DFT results

Formula  Method  Remark  Result
rhombohedral oxyfluoride-type YOF (0001) with a TiN (001) overlayer  r2SCAN+rVV10  this method failed a lab check: a work of adhesion's change between two substrates  work of separation W_sep 0.47 J m-2; work of adhesion W_ad (at most 2γ_metal) 0.47 J m-2; Young contact angle θ_Y 138 °
AlGeTe₃ (2L)  r2SCAN+rVV10  this method failed a lab check: work of separation  ideal work of separation 0.245 J m-2
Pm-3m NbIr3(110) on F-43m YNiSb(110)  r2SCAN+rVV10  this method failed a lab check: work of separation  work of separation W_sep 3.49 J m-2
P2/c InTaO4(110) on F-43m CdS(110)  r2SCAN+rVV10  -  work of separation W_sep 0.52 J m-2; shortest interatomic distance across the interface 2.29 Å; interface dipole (ID) -0.05 eV
CdTe (110)/LaInO₃ (100) junction  r2SCAN+rVV10  -  work of separation W_sep 0.55 J m-2; shortest interatomic distance across the interface 2.17 Å; interface dipole (ID) 0.60 eV
Fm-3m YSb(100) on I4/mcm Ta2B(211)  r2SCAN+rVV10  -  work of separation W_sep 2.34 J m-2; shortest interatomic distance across the interface 2.53 Å; Φ(YSb) − Φ(Ta₂B) -0.47 eV
MnP-type PtSi (011) with an Ag (111) overlayer  r2SCAN+rVV10  -  work of separation W_sep 2.12 J m-2; work of adhesion W_ad (at most 2γ_metal) 2.12 J m-2; Young contact angle θ_Y 45 °; equilibrium interface separation d_eq 1.92 Å
P-4m2 AlInAs2(112) [zincblende (110)] on Fd-3m MgAl2O4(110)  r2SCAN+rVV10  -  work of separation W_sep 1.39 J m-2; shortest interatomic distance across the interface 1.80 Å; interface dipole (ID) 1.11 eV
NbAu₂ (101̄0)/RbCl (100) junction  r2SCAN+rVV10  this method failed a lab check: work of separation  work of separation W_sep 0.94 J m-2
Fddd Sc2S3(001) on Fd-3m ZnAl2S4(110)  r2SCAN+rVV10  -  work of separation W_sep 0.83 J m-2; shortest interatomic distance across the interface 2.39 Å; interface dipole (ID) -0.74 eV
La₂O₂Se (0001)/BaZrO₃ (100) junction  r2SCAN+rVV10  -  work of separation W_sep 1.28 J m-2; shortest interatomic distance across the interface 2.05 Å; interface dipole (ID) -0.03 eV
Pnma NiGe(101) on Pnnm InS(100)  r2SCAN+rVV10  this method failed a lab check: work of separation  work of separation W_sep 1.37 J m-2
Pnma CaSc2O4(001) on Ia-3 AgSbF6(100)  r2SCAN+rVV10  -  work of separation W_sep 0.85 J m-2; shortest interatomic distance across the interface 2.09 Å; interface dipole (ID) 0.55 eV
Al₂O₃ (112̄0) (corundum type) with a Sb (0001) overlayer  r2SCAN+rVV10  this method failed a lab check: a work of adhesion's change between two substrates  work of separation W_sep 0.34 J m-2; work of adhesion W_ad (at most 2γ_metal) 0.34 J m-2
Cu (111)/hexagonal Si₃N₄ (0001) junction  r2SCAN+rVV10  this method failed a lab check: work of separation  work of separation W_sep 2.24 J m-2
Fm-3m HfC(100) on R-3 CaPdF6(11-20)  r2SCAN+rVV10  this method failed a lab check: work of separation  work of separation W_sep 2.80 J m-2